DFT results

compound  case  theory  remark  quadrupole coupling C_Q of ¹⁷O [MHz]
amorphous InGaZnO4 (a-InGaZnO4)  O atom (bonded to 2 In and 1 Ga; 2.79 Å from the defect) at interstitial H (charge -1; as H on metal; nearest metals In at 1.7 Å, Ga at 1.9 Å, Ga at 2.9 Å, In at 3.4 Å and In at 3.5 Å)  LAK on r2SCAN geometries  such values missed their lab check; a learned potential made the glass; usually not the lowest form at this charge  4.84